Calculated properties

When Ni₄Rh₄Cu in I4/mmm, no. 139 is calculated with DFT-r2SCAN, the log moment slope with log volume is 1.66 and the hydrostatic bulk modulus is 217 GPa.